Calculated properties

(010)-oriented CdHgTe3Zn surface (space group No. 44), thickness t = 9.2 Å | HSE06@PBE | calculated band gap 1.72 eV
(110)-oriented HfO4Ti surface (space group No. 12), thickness t = 3.6 Å | GGA-PBEsol | surface energy σ 0.66 J/m^2